Q: What does r2SCAN meta-GGA give for GaInP2O8 (space group C2)?
A: The enthalpy of formation is -2.22 eV atom⁻¹.

Q: What does DFT-LDA give for V2TaC2 (space group Immm)?
A: The enthalpy of formation is -0.59 eV atom⁻¹.

Task: estimate the DFT-LDA result for AuSnBi (space group F-43m).
Answer: enthalpy of formation -0.07 eV atom⁻¹

Q: What does PET-OMAD-S (machine-learned potential) give for MoW4Ta3 (space group Pmm2)?
A: The enthalpy of formation is 0.07 eV atom⁻¹.